Simulation summary

[DFT (r2SCAN)] wurtzite GaN in P6_3mc, F_i-Ca_Ga complex, charge -1, C1 symmetry, local vibrational mode: the 4th highest of 9, mostly of atoms other than the defect's F, in a phonon gap (remark: its lab check passed, but had no case like this): ν_harm(¹⁵N) − ν_harm(¹⁴N) for substitution of one N at a distance of 2.42 Å from the defect F = -12.1 cm⁻¹
[harmonic transition-state theory on r2SCAN+rVV10//rev-vdW-DF2] CCHCHC(ads) → 2 CHC(ads) on Ir(100) (remark: the same calculation in rev-vdW-DF2 missed its lab check on barriers): log10(kf/s⁻¹) at 200 °C = -0.5, log10(kf/s⁻¹) at 300 °C = 1.9, log10(kf/s⁻¹) at 400 °C = 3.6, log10 of the backward rate constant in site⁻¹ s⁻¹ at 300 °C and unit coverages = -2.2
[LC-ωPBE-D3(BJ)/SMD//B3LYP-D4] Si–O bond-breaking reaction of SiF3-OGa(OH)2(H2O) (a molecular model of gallium silicate) with HF and H3O⁺ acting together in water, 3 further explicit waters, etchant at 1 mol/L, its parts already together, associative path (remark: this method missed its lab check; the change with temperature is unreliable; the metal has fewer neighbors than in many solids, so may react far more easily than its film; the metal may hold too few waters; forms with a further bridge, which can be much lower, were left out): per-bond log10 TST rate (rate in s⁻¹) for 1 M preassociated etchant at T = 80 °C = 6.0
[HSE06 on r2SCAN geometries] GaAs(100)-(2×2), ending in As dimers with one H each, recoil ejection of H from the surface, kick along the outward normal to the H atom, which has 1 H-As bond to the surface and is outermost, 1.28 nm² cell at 0 K (remark: not checked against measurements): unrelaxed removal energy of neutral H (all atoms fixed) = 3.12 eV
[optB88-vdW//rev-vdW-DF2] the reaction Al(N(CH3)2)2(EtCp)* → Al(N(CH3)2)(EtCp)* + N(CH3)2* on Al-terminated NiAl(100) (remark: the same calculation in rev-vdW-DF2 missed its lab check; an adsorbate's ring lies on the surface, and has nearly left its metal): Ea from the adsorbed reactant = 0.87 eV
[rev-vdW-DF2] the reaction CH2C(CH)O* → CH2C(C)O* + H* on Al/Ru-terminated RuAl(110) (remark: not checked against measurements): ΔE_rxn (species adsorbed separately) = -0.01 eV
[DFT (r2SCAN)] amorphous In-Ga-Zn oxide (In:Ga:Zn = 1:4:1), In atom (bonded to 5 O; 3.91 Å from the defect) at an O vacancy holding one H (charge +1; as H on metal; the missing O was bonded to 3 Ga; nearest metals Ga at 1.8 Å, Ga at 2.0 Å, Ga at 2.5 Å, Ga at 3.4 Å and In at 3.6 Å) (remark: such values missed their lab check, which had only other elements; a learned potential made the glass): ¹¹⁵In quadrupolar coupling constant C_Q = 130 MHz, asymmetry parameter η of the electric field gradient tensor = 0.36
[transition-state theory on r2SCAN+rVV10] amorphous phase of Zr2Al2O7, reaction Al-O + H2 → Al-H + H-O of one molecule with one Al-O bond, at one 1.73 Å bond picked as typical, with the attacked Al bonded to 4 O, and the leaving O to 2 Al and 1 Zr at angles of 117° and 130° to the bond (remark: not checked against measurements; a learned potential made the glass; other bonds change too; the search is unsure in glasses with a metal; includes the molecule's move from another atom, where it may react more easily; rough, as the saddle's unstable mode wasn't resolved; the attacked bond doesn't fully break; no tunnelling or back reaction): log10 of the reaction rate constant k in s⁻¹ at 400 °C, starting from the molecular precursor state beside the bond = 5.8, log10 of the reaction rate constant k in s⁻¹ at 900 °C, starting from the molecular precursor state beside the bond = 8.8
[hybrid DFT (HSE06)] monoclinic HfO2, Cu_i-C_O complex, charge 0, spin 1/2, on the O site with 4 Hf at a mean 2.20 Å, about C1 symmetry, nucleus: O with 1 Cu at 1.98 Å and 3 Hf at 2.11 to 2.20 Å, 3.04 Å from the atom with the most spin: integrated p spin density inside the atomic PAW sphere = 0.017 electrons
[HISS] substitutional carbon (C_O) with additional hydrogen near the a-Al2O3/a-InGa3Zn2O8 heterointerface, 1.0 Å into the amorphous InGa3Zn2O8 from interface 1 (remark: one site in one model; shallow levels aren't counted; the passivant doesn't stay bonded at the defect; includes a wider rearrangement of the stack; its depth differs with its charge): preferred charge state for a Fermi level at the valence band top of amorphous InGa3Zn2O8 = 7 e, equilibrium charge state at EF = EC in a-InGa3Zn2O8 = -1 e
[DFT (r2SCAN)] amorphous In-Zn-O with In:Zn = 2:1, In atom (bonded to 5 O; 3.22 Å from the defect) at two interstitial H from a split H2 (charge 0; as one H on metal and a hydroxyl; the metals nearest to either H are Zn at 1.6 Å, Zn at 2.4 Å, In at 2.5 Å, Zn at 2.6 Å and In at 2.7 Å) (remark: such values missed their lab check, which had only other elements; a learned potential made the glass): ¹¹⁵In quadrupolar coupling constant C_Q = 209 MHz, asymmetry parameter η of the electric field gradient tensor = 0.16
[HSE06 ΔSCF on r2SCAN+rVV10 geometries] clean β-Si3N4(10-10) slab, surface Si atom (bonded to 3 N, and to C of the adsorbate; 0.4 Å above the adsorbate-free surface's top heavy atom) beside intact adsorbed GaMe3, coverage 0.76 per nm² (remark: its lab check passed, but had no case like this; partly dissociated, with a bond stretched by over 18%; at best metastable, as a reacted form is lower): BE(Si 2p3/2) relative to E_vac of the surface prior to adsorption (single-line experimental calibration) = 107.60 eV, Si 2p3/2 binding energy shift relative to the substrate peak = 0.16 eV